Computed values

H<sub>2</sub>NaPd<sub>3</sub> [Cmmm, No. 65]
functional: isotropic Eliashberg theory in PBEsol
superconducting temperature by isotropic Eliashberg theory: 0.2 K

Li<sub>3</sub>Zn [Fm-3m, No. 225]
functional: isotropic Eliashberg theory in PBEsol
superconducting temperature by isotropic Eliashberg theory: 3.4 K

BHZr [R-3m, No. 166]
functional: isotropic Eliashberg theory in PBEsol
superconducting temperature by isotropic Eliashberg theory: 0.0 K

Nb<sub>6</sub>Zr [I4/mmm, No. 139]
functional: isotropic Eliashberg theory in PBEsol
superconducting temperature by isotropic Eliashberg theory: 18.4 K
experiment: Nb6Zr (phase not stated): superconducting temperature 10.8 K

RuSc<sub>2</sub>Tc<sub>3</sub> [R-3m, No. 166]
functional: isotropic Eliashberg theory in PBEsol
superconducting temperature by isotropic Eliashberg theory: 8.8 K

S<sub>2</sub>ScZr [P6<sub>3</sub>/mmc, No. 194]
functional: isotropic Eliashberg theory in r2SCAN
superconducting temperature by isotropic Eliashberg theory: 0.0 K

AgBaBiIn<sub>2</sub> [I4mm, No. 107]
functional: isotropic Eliashberg theory in PBEsol
superconducting temperature by isotropic Eliashberg theory: 0.9 K

Rh3Pb2S2 [R-3m]
functional: isotropic Eliashberg theory in PBEsol
superconducting temperature by isotropic Eliashberg theory: 0.4 K